compound; case; theory; result
antipolar orthorhombic (Pbca) HfO2 with Ca on 3.12% of the cation sites and compensating vacancies on 1.56% of the O sites; clamped to the polar phase's (001) plane at +1% biaxial strain, in its own lowest orientation, one quasi-random Hf31CaO63 cell; r2SCAN+rVV10; "mean atomic charge of Ca from Bader analysis 1.58 e; mean atomic charge of Hf from Bader analysis 2.73 e; mean atomic charge of O from Bader analysis -1.37 e"
calcium-doped Hf0.5Zr0.5O2, monoclinic P21/c polymorph, 3.12% cation-site substitution, 1.56% of O sites vacant as compensation; in-plane lattice fixed to the polar phase's (111) plane at +2% biaxial strain, most stable orientation of this phase, one Zr16Hf15CaO63 special quasirandom structure; r2SCAN+rVV10; "mean atomic charge of Ca from Bader analysis 1.57 e; mean atomic charge of Hf from Bader analysis 2.72 e; mean atomic charge of Zr from Bader analysis 2.67 e; mean atomic charge of O from Bader analysis -1.35 e"
monoclinic (P21/c) ZrO2 with Ca on 3.12% of the cation sites and compensating vacancies on 1.56% of the O sites; clamped to the polar phase's (111) plane at +1% biaxial strain, in its own lowest orientation, one quasi-random Zr31CaO63 cell; r2SCAN+rVV10; "mean atomic charge of Ca from Bader analysis 1.57 e; mean atomic charge of Zr from Bader analysis 2.67 e; mean atomic charge of O from Bader analysis -1.34 e"